Simulation summary

Zr substitution for Ti at the (113) TB of C54 TiSi2, one solute atom per 0.72 nm², with a the shortest axis and c the longest by DFT-PBEsol (remark: not checked against measurements) → solute segregation energy to the energetically preferred site from a substitutional site in bulk TiSi2 (negative if bound) -0.38 eV